- Al2AsGaSb2 (Imm2, No. 44): MACE-MPA-0 (machine-learned potential) lowest optical phonon at the zone centre (negative if imaginary) 68.72 cm⁻¹
- ordered TaAs0.5P0.5 (P-6m2, No. 187): PET-MAD-S 1.6 (machine-learned potential) lowest optical phonon at the zone centre (negative if imaginary) 142.2 cm⁻¹
- C3Hf2Ta (I4/mmm, No. 139): SevenNet-0 (machine-learned potential) lowest optical phonon at the zone centre (negative if imaginary) 79.10 cm⁻¹
- Cd5S3SeTe (R3m, No. 160): Stillinger-Weber (force field) lowest optical phonon at the zone centre (negative if imaginary) 41.54 cm⁻¹
- BiSbSe3 (R3m): PBE+D3(BJ) lowest optical phonon at the zone centre (negative if imaginary) 48.62 cm⁻¹
- BaO6SbTa (P312, No. 149): SevenNet-0 (machine-learned potential) lowest optical phonon at the zone centre (negative if imaginary) 84.69 cm⁻¹
- B2Fe3Ni (Fmm2, No. 42): MACE-MPA-0 (machine-learned potential) lowest optical phonon at the zone centre (negative if imaginary) 77.27 cm⁻¹
- CHf2N2Ti (P3m1, No. 156): GGA-PBEsol lowest optical phonon at the zone centre (negative if imaginary) 105.5 cm⁻¹
- TiMoAl4 (P2/m): EAM (force field) (remark: doubtful: it relaxed to a cell whose proportions differ from the given one's by over 8%) lowest optical phonon at the zone centre (negative if imaginary) 51.62 cm⁻¹
- Y2Sc3N5 (Immm): PET-MAD-S 1.6 (machine-learned potential) lowest optical phonon at the zone centre (negative if imaginary) 139.8 cm⁻¹
- Fe2CoNi (I4/mmm): SevenNet-l3i5 (machine-learned potential) lowest optical phonon at the zone centre (negative if imaginary) 151.2 cm⁻¹
- AlGaInP3 (Imm2, No. 44): r²SCAN lowest optical phonon at the zone centre (negative if imaginary) 79.41 cm⁻¹
- AuInSn2 (P4/mmm, No. 123): GGA-PBEsol lowest optical phonon at the zone centre (negative if imaginary) 42.53 cm⁻¹
- Al3CuPt (P3m1, No. 156): PET-OMAD-S (machine-learned potential) lowest optical phonon at the zone centre (negative if imaginary) 108.9 cm⁻¹
- NbMoCr2N2 (P4mm): PET-OMat-S (machine-learned potential) lowest optical phonon at the zone centre (negative if imaginary) 128.7 cm⁻¹
- AgAuIn (F-43m, No. 216): PET-OMat-S (machine-learned potential) lowest optical phonon at the zone centre (negative if imaginary) 95.81 cm⁻¹
- PdPtSi2 (P21/m, No. 11): GGA-PBE lowest optical phonon at the zone centre (negative if imaginary) 56.34 cm⁻¹
- In2SeS (Pmn21): GGA-PBEsol lowest optical phonon at the zone centre (negative if imaginary) 36.30 cm⁻¹
- CIn2S (P3m1, No. 156): GGA-PBE lowest optical phonon at the zone centre (negative if imaginary) 64.10 cm⁻¹
- Al2Nb3Ru6Ti (P-3m1, No. 164): PET-OMat-S (machine-learned potential) lowest optical phonon at the zone centre (negative if imaginary) 94.71 cm⁻¹
- YSc3InN5 (I4mm): r²SCAN lowest optical phonon at the zone centre (negative if imaginary) 103.5 cm⁻¹
- AlAs4Ga4P (Imm2, No. 44): MACE-MPA-0 (machine-learned potential) lowest optical phonon at the zone centre (negative if imaginary) 61.47 cm⁻¹
- C4PbSi3 (P3m1, No. 156): PET-OMat-S (machine-learned potential) lowest optical phonon at the zone centre (negative if imaginary) 84.11 cm⁻¹
- ordered PdTe0.5Se1.5 (P21, No. 4): SevenNet-l3i5 (machine-learned potential) lowest optical phonon at the zone centre (negative if imaginary) 11.02 cm⁻¹